{"formula": "4H-carborundum", "case": "nitrogen-nitrogen pair (Nᵢ–Nᵢ), 4H polytype, charge +1, spin 1/2, about C1 symmetry, nucleus: C with 4 Si at 1.79 to 1.91 Å, 2.79 Å from the atom with the most spin", "xc": "r2SCAN on HSE06 geometries", "remark": "this charge is never the stable one; in a test radical the isotropic part was over 25% off the all-electron value", "¹³C Fermi contact term a [MHz]": 23.1, "¹³C anisotropic hyperfine parameter b (A∥ = a + 2b) [MHz]": 3.63}
{"formula": "diamond (carbon)", "case": "substitutional magnesium atom, charge -1, spin 1/2, about C3v symmetry, nucleus: C with 3 C at 1.48 to 1.49 Å and 1 Mg at 1.83 Å, 3.03 Å from the atom with the most spin, mean of 3 alike", "xc": "r2SCAN on HSE06 geometries", "remark": "in a test radical the isotropic part was over 25% off the all-electron value", "¹³C Fermi contact term a [MHz]": 6.80, "¹³C anisotropic hyperfine parameter b (A∥ = a + 2b) [MHz]": 6.16}